Simulation summary

DFT-PBEsol run on orthorhombic barium indate, Pb substituting for In (6-fold site), substitution level 1/8 (remark: doubtful) finished: net spin moment of the cell = 0.095 μB, largest spin moment on one atom = 0.016 μB
DFT-PBEsol run on MgCN2 in R-3m, Cr substituting for Mg, 1 in 16 finished: net spin moment of the cell = 4.002 μB, largest spin moment on one atom = 3.437 μB
DFT (LDA) run on vacancy-ordered double perovskite cesium platinum iodide, neutral interstitial Pt, supercell of 36 atoms (remark: doubtful) finished: net spin moment of the cell = 0.222 μB, largest spin moment on one atom = 0.029 μB
vdW-DF2 run on Y2MnS4 in Cmc21, As substituting for S (site 4 of 4), 1 in 16 (remark: not the ground state) finished: net spin moment of the cell = 17.08 μB, largest spin moment on one atom = 4.268 μB
DFT-r2SCAN run on AgF₂H in R3̄m, neutral missing F atom, supercell of 32 atoms (remark: doubtful: the moment doesn't fit the electron count, so bands are partly filled on this k-mesh) finished: net spin moment of the cell = 0.774 μB, largest spin moment on one atom = 0.097 μB
DFT-PBEsol run on K₂HN₃C₃O₃ in Cmcm, neutral interstitial H, supercell of 24 atoms finished: net spin moment of the cell = 1 μB, largest spin moment on one atom = 0.233 μB
DFT-r2SCAN run on SrCuSF in P4/nmm, P substituting for S, substitution level 1/8 (remark: doubtful) finished: net spin moment of the cell = 0.333 μB, largest spin moment on one atom = 0.054 μB
r²SCAN+D3(BJ) run on ordered YSc₁.₅Al₀.₅N₃ in C2, neutral missing Al atom, supercell of 48 atoms (remark: doubtful: the moment doesn't fit the electron count, so bands are partly filled on this k-mesh) finished: net spin moment of the cell = 1.296 μB, largest spin moment on one atom = 0.346 μB
mBEEF run on silver indium telluride in I4̄2d, Re substituting for Ag, substitution level 1/10 (remark: doubtful: the moment doesn't fit the electron count, so bands are partly filled on this k-mesh) finished: net spin moment of the cell = 1.751 μB, largest spin moment on one atom = 0.993 μB
r²SCAN+rVV10 run on H2CuFe2As2O10 in P-1, Sb substituting for As, 1 in 4 (remark: not the ground state) finished: net spin moment of the cell = 22 μB, largest spin moment on one atom = 4.045 μB
r²SCAN+rVV10 run on YLuO₃ in Cm, Ba substituting for Lu (site 2 of 3), substitution level 1/6 finished: net spin moment of the cell = 1 μB, largest spin moment on one atom = 0.497 μB
BEEF-vdW run on α-NiMoO4 in C2/m, Au substituting for Mo (site 2 of 2), 1 in 4 finished: net spin moment of the cell = 6.999 μB, largest spin moment on one atom = 1.551 μB
DFT-PBEsol run on chalcopyrite silver aluminum sulfide, Y substituting for Ag, substitution level 1/10 (remark: doubtful: the moment doesn't fit the electron count, so bands are partly filled on this k-mesh) finished: net spin moment of the cell = 1.239 μB, largest spin moment on one atom = 0.307 μB
DFT-PBEsol run on Mn₅Al₈ in R3m, Ni substituting for Mn (next to 8 Al and 4 Mn), substitution level 1/10 (remark: doubtful) finished: net spin moment of the cell = 0.000 μB, largest spin moment on one atom = 0.000 μB
DFT-HSE06 run on Ti₃NbN₄ in Pm3̄m, Fe substituting for Ti, substitution level 1/12 (remark: doubtful) finished: net spin moment of the cell = 4.588 μB
DFT-r2SCAN run on low cristobalite (silica), C substituting for O, 3.12% C substitution finished: net spin moment of the cell = 2 μB, largest spin moment on one atom = 1.036 μB